Simulation summary

| Crystal | Case | Theory | ¹¹B Fermi contact term A_iso [MHz] | Axial part b of the boron-11 hyperfine tensor (where A∥ = a + 2b) [MHz] | e²qQ/h for ¹¹B [MHz] | Voronoi spin population of the atom [electrons] |
|---|---|---|---|---|---|---|
| h-BN | complex of B-site Mg and a B-on-N antisite, at the measured lattice, charge +2, spin 1/2, about Cs symmetry, nucleus: B with 2 N at 1.42 to 1.48 Å, 2.9 Å from the atom with the most spin, mean of 2 alike | DD-PBE0 on HSE06 geometries | -0.30 | 4.96 | 3.08 | 0.076 |